First-principles data

TiI4 adsorbed on Al-terminated γ-TiAl(110) precovered with 3.7 CH3CH(CH2)CH3 per nm² (1.37 nm² cell) was studied in rev-vdW-DF2 (remark: this method missed its lab check on clean surfaces; the surface itself rearranges; an adsorbed state may be short-lived; may include a further rebuilding of the surface; it binds differently on the clean surface), where its adsorption energy difference from the bare surface (positive if weaker) equals 0.21 eV.